Calculated properties

Calculations on the gas-phase abstraction Sc(acac)3 + H → Sc(CH3C(O)CHC(CH2)O)(acac)2 + H2 (acac: acetylacetonate) with transition-state theory with Eckart tunneling on r2SCAN-D4//ωB97X-D3(BJ) (remark: not checked against measurements) yield a log10 k at 100 °C (high-pressure limit, k in cm³ molecule⁻¹ s⁻¹) of -10.3, a log10 k at 200 °C (high-pressure limit, k in cm³ molecule⁻¹ s⁻¹) of -10.3, a log10 k at 300 °C (high-pressure limit, k in cm³ molecule⁻¹ s⁻¹) of -10.2 and a log10 k at 400 °C (high-pressure limit, k in cm³ molecule⁻¹ s⁻¹) of -10.1.
With hybrid DFT (HSE06), we obtain for a Ge dangling bond (backed by two Ge and one O) with added O near the interface of GeO2 on Ge(001) (0.8 Å from interface 1 on the Ge side) (remark: one site in one model; the passivant also bonds to other atoms) a total spin magnetisation in charge state +1 of 0.00 Bohr magnetons, a d(O–Ge), shortest bond of the O atom, q = +1 of 1.725 Å and a q_IAO(O), charge state +1 of -0.79 e.